DFT results

Cu diffusion along the coincidence interface of Rh(111) with O-terminated α-quartz SiO2(0001) (13:4 heterointerface supercell, azimuthal angle 13.9°, misfit strain of -1.5% and -1.5% accommodated in SiO2) was studied in DFT-PBEsol (remark: the same calculation in r2SCAN missed its lab check; an idealized interface), where its excess energy of Cu on a substitutional site over the most favorable Cu configuration there equals 0.00 eV, its E(Cu_Rh + V_Rh pair) − E(most stable Cu state there) equals 0.08 eV and its energy penalty for Cu as an interstitial or interstitialcy relative to its most stable state there equals 0.49 eV.

A surface O atom (bonded to 3 Ti, and to Mo of the adsorbate; 0.1 Å below the adsorbate-free surface's top heavy atom) beside intact adsorbed MoF6 on bare anatase TiO2(101) (coverage 0.86 per nm²) was studied in r2SCAN+rVV10 (remark: at best metastable, as a reacted form is lower), where its d_min(O–Ti) equals 2.11 Å, its longest O–Ti bond length equals 2.37 Å and its d(O–Mo_ads) equals 2.07 Å.

Si on Al's site next to interstitial N in wurtzite AlN (P63mc) (charge +1, Cs symmetry) was studied in DFT-r2SCAN, where its bond length r(N–N) in the defect center equals 1.361 Å, its average distance between the defect Si atom and 4 neighboring N atoms equals 1.738 Å and its total spin magnetic moment equals 1 μ_B.

gaseous Co(NH2)2Cl2 was studied in PBE0-D3(BJ)//ωB97X-D3(BJ) (remark: a ground state's spin is unsure), where its energy of the quartet relative to the sextet equals 11.7 kJ/mol and its energy of the doublet relative to the sextet equals 36.5 kJ/mol.